Computed values

ordered Ge₀.₅Si₀.₅O₂ (001) (space group P2₁, #4), 14.1 Å thick layer by r2SCAN → surface formation energy 1.74 J/m²
indium monosulfide (InS), nanosheet by PBE+D3(BJ) → E_vac − E_CBM 4.43 eV
VAlC₂ (112̄0) (space group R3m, #160), 9.8 Å thick layer by r2SCAN → ionization potential 4.68 eV
NiPdSi₂ (space group Pmm2, #25), C_Si defect (next to 2 Ni, 4 Pd and 4 Si), 25% C-doped by r2SCAN → a-axis lattice constant 3.579 Å, lattice parameter b 2.836 Å, c 4.953 Å, ⟨d⟩ from the doped site to its 10 NNs 2.538 Å, atomic volume change ΔΩ/Ω_0 -2.171 %
ordered Zr₀.₅Ti₀.₅Si₂ (110) (space group F222, #22), 8.6 Å thick layer by PBE → electronic density of states near the Fermi level (within about 0.2 eV) 0.629 states/eV per atom
titanium monosilicide (TiSi), thin (100)-oriented layer, approx. thickness 7 Å, Zr instead of the outermost Ti by r2SCAN → work function Φ 3.49 eV
YKF₂I₂ (space group R3m, #160), nanosheet, 1 monolayer by PET-MAD-S 1.6+D3(BJ) (machine-learned potential) → ΔE_f -2.64 eV atom⁻¹
GeSb2SeTe3, neutral Se vacancy in a sheet, 28-atom cell by LDA (remark: doubtful) → E_vac − E_CBM 4.30 eV
ZrHfAl₄C₅ (space group Cm, #8), Hg_Al defect (site 1 of 4), 1 in every 12 substituted by PBE → a-axis lattice constant 5.817 Å, lattice parameter b 3.358 Å, c 14.07 Å, ⟨d⟩ from the doped site to its 4 NNs 2.268 Å, atomic volume change ΔΩ/Ω_0 2.767 %
MoCr2Ge6 (space group C222), (001) surface, 6.7 Å film by MACE-MPA-0 (machine-learned potential) → surface formation energy 0.84 J/m²
Al₂GaCa₃Sb (100) (space group Imm2, #44), 10.8 Å thick layer by LDA → electronic density of states near the Fermi level (within about 0.2 eV) 0.449 states/eV per atom
TaNbC (112̄0) (space group P3m1, #156), 6.3 Å thick layer by r2SCAN → work function Φ 3.45 eV
Ge₂SiC (space group P3m1, #156), neutral Ge_Si defect (next to 4 C), pure-element reservoirs, 32-atom supercell by PBE (remark: doubtful: it includes the strain energy of another functional's geometry) → E_form 0.66 eV
Ca2OsH6 (space group Fm-3m), (111) surface, 4.1 Å film by PBE → ionization potential 3.72 eV
beta-magnesium dichloride (space group P3̄m1, #164) by vdW-DF-cx → bulk modulus B_0 20 GPa
scandium antimonide (ScSb), thin (001)-oriented layer, approx. thickness 12 Å, Lu instead of the outermost Sc by PBE → electronic density of states near the Fermi level (within about 0.2 eV) 0.195 states/eV per atom